We ran r²SCAN on MgCu4Zn2 [I4/mmm] and found that its C_abs/V of a small sphere in water (400–700 nm) is 16 μm²/μm³ and its C_abs/V of a small sphere in water (700–1350 nm) is 2.4 μm²/μm³.
When Ca12MgZn6 [No. 204] is calculated with r²SCAN, the C_abs/V of a small sphere in water (400–700 nm) is 57 μm²/μm³ and the C_abs/V of a small sphere in water (700–1350 nm) is 4.1 μm²/μm³.
When L12 Pt3Tm is calculated with r²SCAN, the C_abs/V of a small sphere in water (400–700 nm) is 7.5 μm²/μm³ and the C_abs/V of a small sphere in water (700–1350 nm) is 5.9 μm²/μm³.
We ran r²SCAN on AuIn3Pd5 [No. 193] and found that its C_abs/V of a small sphere in water (400–700 nm) is 28 μm²/μm³ and its C_abs/V of a small sphere in water (700–1350 nm) is 4.4 μm²/μm³.
We ran r²SCAN on Nb5Pt4Zn [No. 123] and found that its C_abs/V of a small sphere in water (400–700 nm) is 12 μm²/μm³ and its C_abs/V of a small sphere in water (700–1350 nm) is 4.0 μm²/μm³.
When Bi2HgSn [No. 166] is calculated with r2SCAN+rVV10, the C_abs/V of a small sphere in water (400–700 nm) is 5.6 μm²/μm³ and the C_abs/V of a small sphere in water (700–1350 nm) is 1.3 μm²/μm³.
When RuRhPt2 [P4mm] is calculated with r²SCAN, the C_abs/V of a small sphere in water (400–700 nm) is 7.3 μm²/μm³ and the C_abs/V of a small sphere in water (700–1350 nm) is 1.4 μm²/μm³.
We ran r²SCAN on Ga2In3Ni4 [No. 12] and found that its C_abs/V of a small sphere in water (400–700 nm) is 16 μm²/μm³ and its C_abs/V of a small sphere in water (700–1350 nm) is 5.7 μm²/μm³.
We ran r²SCAN on Ag3NiY4 [No. 123] and found that its C_abs/V of a small sphere in water (400–700 nm) is 31 μm²/μm³ and its C_abs/V of a small sphere in water (700–1350 nm) is 8.2 μm²/μm³.
When La2P4Pd3Rh [No. 115] is calculated with r²SCAN, the C_abs/V of a small sphere in water (400–700 nm) is 17 μm²/μm³ and the C_abs/V of a small sphere in water (700–1350 nm) is 7.8 μm²/μm³.
When Al3Ba [No. 51] is calculated with r²SCAN, the C_abs/V of a small sphere in water (400–700 nm) is 11 μm²/μm³ and the C_abs/V of a small sphere in water (700–1350 nm) is 4.4 μm²/μm³.
When Se6Sr5Y [No. 12] is calculated with r2SCAN+rVV10, the C_abs/V of a small sphere in water (400–700 nm) is 0.88 μm²/μm³ and the C_abs/V of a small sphere in water (700–1350 nm) is 13 μm²/μm³.